Ta2Co (I4/mcm), r2SCAN structure by HSE -> ρ₀λ product along a (constant mean free path approximation) 12.6 ×10⁻¹⁶ Ω m², ρ₀λ product along c (constant mean free path approximation) 13.3 ×10⁻¹⁶ Ω m², ρ×λ figure of merit (constant mean free path, from the isotropic average of the conductivity tensor) 12.8 ×10⁻¹⁶ Ω m²
SrAg2Ge2 (I4/mmm, no. 139) by GGA-PBEsol (remark: not checked against measurements) -> ρ₀λ product along a (constant mean free path approximation) 18.0 ×10⁻¹⁶ Ω m², ρ₀λ product along c (constant mean free path approximation) 10.8 ×10⁻¹⁶ Ω m², direction-averaged ρ₀λ product (constant mean free path approximation) 14.8 ×10⁻¹⁶ Ω m²
SrAl2Ge2 (P-3m1, no. 164), at the r2SCAN equilibrium geometry by HSE (remark: its Fermi surface is small, so slight doping could change this greatly; it has a gap, or nearly one, in some functional, so may be no metal; it may really have a gap in this method) -> ρ₀λ product along a (constant mean free path approximation) 555 ×10⁻¹⁶ Ω m², ρ₀λ product along c (constant mean free path approximation) 1550 ×10⁻¹⁶ Ω m², ρ×λ figure of merit (constant mean free path, from the isotropic average of the conductivity tensor) 706 ×10⁻¹⁶ Ω m²
La2C2Cl (C2/c, no. 15), r2SCAN-relaxed structure, b < c < a by r2SCAN + spin-orbit coupling -> ρ×λ figure of merit (constant mean free path, from the isotropic average of the conductivity tensor) 38.8 ×10⁻¹⁶ Ω m²
Sr5Sn3 (I4/mcm, no. 140), at the r2SCAN equilibrium geometry by r2SCAN + spin-orbit coupling (remark: the structure isn't fully relaxed; its Fermi surface is small, so slight doping could change this greatly) -> ρ₀λ product along a (constant mean free path approximation) 253 ×10⁻¹⁶ Ω m², ρ₀λ product along c (constant mean free path approximation) 411 ×10⁻¹⁶ Ω m², ρ×λ figure of merit (constant mean free path, from the isotropic average of the conductivity tensor) 290 ×10⁻¹⁶ Ω m²
YAuAl (Pnma, no. 62), r²SCAN geometry, b < a < c setting by HSE -> ρ₀λ product along a (constant mean free path approximation) 25.9 ×10⁻¹⁶ Ω m², ρλ along the b axis at constant λ 11.7 ×10⁻¹⁶ Ω m², ρ₀λ product along c (constant mean free path approximation) 23.9 ×10⁻¹⁶ Ω m², ρ×λ figure of merit (constant mean free path, from the isotropic average of the conductivity tensor) 18.1 ×10⁻¹⁶ Ω m²
Ta5Ge3 (I4/mcm), r2SCAN structure by r2SCAN + spin-orbit coupling -> ρ₀λ product along a (constant mean free path approximation) 52.4 ×10⁻¹⁶ Ω m², ρ₀λ product along c (constant mean free path approximation) 28.0 ×10⁻¹⁶ Ω m², ρ×λ figure of merit (constant mean free path, from the isotropic average of the conductivity tensor) 40.6 ×10⁻¹⁶ Ω m²
MnP-type palladium monogermanide, r²SCAN geometry, b < a < c setting by r²SCAN -> ρ₀λ product along a (constant mean free path approximation) 13.1 ×10⁻¹⁶ Ω m², ρλ along the b axis at constant λ 14.4 ×10⁻¹⁶ Ω m², ρ₀λ product along c (constant mean free path approximation) 19.3 ×10⁻¹⁶ Ω m², ρ×λ figure of merit (constant mean free path, from the isotropic average of the conductivity tensor) 15.2 ×10⁻¹⁶ Ω m²
Y3Rh2Si3 (Cmcm, no. 63), structure optimized with r2SCAN, axes chosen so that c > b > a by HSE -> ρ₀λ product along a (constant mean free path approximation) 19.4 ×10⁻¹⁶ Ω m², ρλ along the b axis at constant λ 37.9 ×10⁻¹⁶ Ω m², ρ₀λ product along c (constant mean free path approximation) 56.8 ×10⁻¹⁶ Ω m², ρ×λ figure of merit (constant mean free path, from the isotropic average of the conductivity tensor) 31.4 ×10⁻¹⁶ Ω m²
D011 Al3Ni, DFT-r2SCAN optimised structure, c0 < a0 < b0 by r²SCAN -> ρ₀λ product along a (constant mean free path approximation) 18.2 ×10⁻¹⁶ Ω m², ρλ along the b axis at constant λ 12.5 ×10⁻¹⁶ Ω m², ρ₀λ product along c (constant mean free path approximation) 16.0 ×10⁻¹⁶ Ω m², ρ×λ figure of merit (constant mean free path, from the isotropic average of the conductivity tensor) 15.2 ×10⁻¹⁶ Ω m²
YRh3C (Pm-3m), r2SCAN structure by LAK -> ρλ at constant λ 68.9 ×10⁻¹⁶ Ω m²
ZrNi2Al5 (I4/mmm, no. 139), at the r2SCAN equilibrium geometry by r2SCAN + spin-orbit coupling -> ρ₀λ product along a (constant mean free path approximation) 13.4 ×10⁻¹⁶ Ω m², ρ₀λ product along c (constant mean free path approximation) 34.2 ×10⁻¹⁶ Ω m², ρ×λ figure of merit (constant mean free path, from the isotropic average of the conductivity tensor) 16.8 ×10⁻¹⁶ Ω m²
YSi2 (yttrium disilicide) (P6/mmm, no. 191), at the r2SCAN equilibrium geometry by GGA-PBEsol (remark: the lattice has imaginary phonons at 295 K in one or more functionals) -> ρ₀λ product along a (constant mean free path approximation) 6.78 ×10⁻¹⁶ Ω m², ρ₀λ product along c (constant mean free path approximation) 12.2 ×10⁻¹⁶ Ω m², ρ×λ figure of merit (constant mean free path, from the isotropic average of the conductivity tensor) 7.95 ×10⁻¹⁶ Ω m²
TiRhSi (Pnma, no. 62), r²SCAN geometry, b < a < c setting by HSE -> ρ₀λ product along a (constant mean free path approximation) 22.4 ×10⁻¹⁶ Ω m², ρλ along the b axis at constant λ 14.3 ×10⁻¹⁶ Ω m², ρ₀λ product along c (constant mean free path approximation) 12.8 ×10⁻¹⁶ Ω m², ρ×λ figure of merit (constant mean free path, from the isotropic average of the conductivity tensor) 15.6 ×10⁻¹⁶ Ω m²
ZrCuSi (Pnma, no. 62), r²SCAN geometry, b < a < c setting by LAK -> ρ₀λ product along a (constant mean free path approximation) 13.9 ×10⁻¹⁶ Ω m², ρλ along the b axis at constant λ 24.0 ×10⁻¹⁶ Ω m², ρ₀λ product along c (constant mean free path approximation) 24.9 ×10⁻¹⁶ Ω m², ρ×λ figure of merit (constant mean free path, from the isotropic average of the conductivity tensor) 19.5 ×10⁻¹⁶ Ω m²
LuAuAl (P-62m, no. 189), at the r2SCAN equilibrium geometry by HSE -> ρ₀λ product along a (constant mean free path approximation) 22.4 ×10⁻¹⁶ Ω m², ρ₀λ product along c (constant mean free path approximation) 10.8 ×10⁻¹⁶ Ω m², ρ×λ figure of merit (constant mean free path, from the isotropic average of the conductivity tensor) 16.5 ×10⁻¹⁶ Ω m²